DFT results

formula, symmetry, system, method, remark, result
As2O3, -, "Si substituting for As (site 2 of 2) in a sheet, 1 in 8", r2SCAN, doubtful, electron affinity 2.74 eV
NbFeSe2, P21/c, "sheet, 2 layers", rVV10, -, density of states within about 0.2 eV of the Fermi level 0.508 states/eV per atom; spin polarisation near the Fermi level -3.94 %; largest spin moment on one atom 2.035 μB
cubic titanium, "Fm-3m, No. 225", -, r2SCAN, -, density of states within about 0.4 eV of the Fermi level 1.556 states/eV per atom
orthorhombic Cu2LiKCl4, "I222, No. 23", "(001) slab, film thickness 12.0 Å", r2SCAN, -, calculated band gap 2.69 eV
tetragonal GaNiPdMn, "I-4m2, No. 119", "(100) slab, film thickness 5.7 Å", HSE06, -, magnetic moment 1.21 μB per atom
rhombohedral ZnCd3STe3, "R3m, No. 160", "(11-20) slab, film thickness 4.4 Å", HSE06, -, calculated band gap 2.90 eV
rhombohedral Nb3TiC3, "R3m, No. 160", "neutral point defect V_Ti, 28-atom supercell, elemental reference states", r2SCAN, -, formation energy 5.13 eV
orthorhombic Mg2SrO3, "Immm, No. 71", "(100) slab, film thickness 10.0 Å", PBEsol, -, ionization energy 4.48 eV
roquesite (copper indium sulfide), -, "point defect Te_In, 1 out of 8", MS0, doubtful, net spin moment of the cell 0.333 μB; largest spin moment on one atom 0.075 μB
Ni6CuAl5, Immm, -, HSE06, -, formation energy -0.61 eV per atom
tetragonal Sn4AgPd, "P4/mmm, No. 123", "(101) slab, film thickness 7.6 Å", rev-vdW-DF2, -, work function 4.26 eV
triclinic SnLi4SiS6, "P1, No. 1", -, r2SCAN, -, volume 20.7 Å³ per atom
Hf3S2SeTe3, -, "neutral point defect V_Se in a sheet, supercell of 36 atoms", LDA, doubtful, net spin moment of the cell 0.000 μB
monoclinic Y2CaSe4, "P2/m, No. 10", "point defect Bi_Se (4-fold site), 1 out of 16", HSE06, -, calculated widest gap near the Fermi level 0.687 eV; calculated gap between filled and empty levels 0.687 eV; net spin moment of the cell 1 μB; largest spin moment on one atom 0.412 μB
tetragonal SnAg2BeS4, "I-42m, No. 121", "point defect Bi_Sn, 1 out of 4", PBEsol, doubtful, substitution energy 1.06 eV
marcasite-type ruthenium dinitride, -, -, HSE12, -, density of states within about 0.4 eV of the Fermi level 0.202 states/eV per atom
trigonal Al2CuCo3, "P3m1, No. 156", "(11-20) slab, film thickness 5.2 Å", EAM (force field), -, surface energy 1.69 J/m²
trigonal SnB2O3F2, "P31m, No. 157", "point defect Al_Sn, 1 out of 8", HSE06, doubtful: it includes the strain energy of another functional's geometry, substitution energy -0.43 eV
tetragonal ZrYAs, "P4/nmm, No. 129", "point defect Bi_As, 1 out of 8", HISS, -, density of states within about 0.4 eV of the Fermi level 0.579 states/eV per atom
tetragonal Pt9Ti2Ge, "P4/mmm, No. 123", "point defect Ni_Pt (site 1 of 4), 1 out of 18", HSE06, -, density of states within about 0.4 eV of the Fermi level 0.277 states/eV per atom
Zr4CoNi3Ge4, I-42m, -, r2SCAN, doubtful: it includes the strain energy of another functional's geometry, formation energy -0.76 eV per atom
tetragonal AlPt2MgBa, "I-4m2, No. 119", -, PBEsol, -, bulk modulus 83 GPa
Ba2ZrRuO6, Fm-3m, "neutral Zr-on-Ba antisite, 30-atom cell, from the pure elements", HSE06, doubtful: it includes the strain energy of another functional's geometry, formation energy 0.05 eV
tetragonal Pt2Ge, "I4/mmm, No. 139", "point defect Sb_Ge, 1 out of 8", HSE06, -, substitution energy 0.58 eV
cubic ordered Zn0.25Cd0.75Se, "P-43m, No. 215", "point defect In_Zn, 1 out of 4", r2SCAN, -, calculated widest gap near the Fermi level 0.985 eV; calculated gap between filled and empty levels 0.000 eV
monoclinic IrTaO4, "C2/m, No. 12", "(100) slab, film thickness 11.9 Å", OFR2, -, electron affinity 5.34 eV
tetragonal Cr2PdTe4, "I4_1/amd, No. 141", "neutral point defect Te_Cr, supercell of 28 atoms", r2SCAN, -, density of states within about 0.4 eV of the Fermi level 0.473 states/eV per atom; spin polarisation near the Fermi level 4.12 %; net spin moment of the cell 18.79 μB; largest spin moment on one atom 3.181 μB
tetragonal ordered In0.2Ga0.8P, "I-4m2, No. 119", -, HSE06, -, calculated band gap 2.23 eV
tetragonal Sn2La2Sr, "P4/mbm, No. 127", "(100) slab, film thickness 13.5 Å", HSE06, -, calculated band gap 0.00 eV
FeCo5, -, "(010) film, about 10 Å thick, with Pt for the outermost Co", r2SCAN, -, density of states within about 0.2 eV of the Fermi level 0.655 states/eV per atom; spin polarisation near the Fermi level -46.16 %; largest spin moment on one atom 3.154 μB
β-KP2BiSe6, -, -, PBEsol, -, calculated widest gap near the Fermi level 1.731 eV; calculated gap between filled and empty levels 1.731 eV
hexagonal WV2CrN4, "P-6m2, No. 187", "neutral point defect W_Cr, supercell of 32 atoms", r²SCAN+rVV10, -, density of states within about 0.4 eV of the Fermi level 0.477 states/eV per atom